DFT results

Ba2Rh5Sb4 (Fmmm, orthorhombic) by DFT-r2SCAN → barium 5d density of states at the Fermi energy per eV per barium atom 0.39, rhodium 4d density of states at the Fermi energy per eV per rhodium atom 0.62, antimony 5s density of states at the Fermi energy per eV per antimony atom 0.030, antimony 5p density of states at the Fermi energy per eV per antimony atom 0.45